Calculated properties

We ran DFT-HSE06 on missing O atom with Se added, near the boundary of amorphous SiO₂ on amorphous InGaZnO₄ (0.8 Å into the amorphous InGaZnO4 from interface 1) (remark: one site in one model; shallow levels aren't counted; includes a wider rearrangement of the stack; a more oxidized form may be more stable) and found that its stable charge with the Fermi level at the VBM of amorphous InGaZnO4 is 4 e and its stable charge with the Fermi level at the CBM of amorphous InGaZnO4 is 0.00 e.